[HSE06] Rh2O3(II)-type gallium sesquioxide: theoretical direct band gap = 4.46 eV [experiment: Ga2O3 (β, C2/m): smallest direct gap = 4.9 eV (ARPES)]